compound	symmetry	system	theory	result
tetragonal LaRuSc3Sn2Sr	P4/mmm	-	DFT (r2SCAN)	theoretical density 5.39 g cm⁻³; E_hull (compound itself excluded from the hull) 1 meV/atom; atomization energy per atom 4.56 eV/atom; electronic density of states at the Fermi level N(EF) 0.21 per eV per atom
YMnWO6	Pna21	-	DFT (r2SCAN)	bulk modulus B 167 GPa
monoclinic Ga3O6Rh	C2/m	(20-1) face, on: cation	DFT (r2SCAN)	E_ads(H2O) on a metal or metalloid ion -0.87 eV; E_ads(NH3) on a metal or metalloid ion -1.20 eV; adsorption energy difference (H2O minus NH3) at a metal or metalloid cation site 0.33 eV
trigonal C6NNb14Se7Te7	P3	-	r2SCAN+rVV10	theoretical density 7.27 g cm⁻³; E_hull (compound itself excluded from the hull) 39 meV/atom; atomization energy per atom 5.98 eV/atom; electronic density of states at the Fermi level N(EF) 0.25 per eV per atom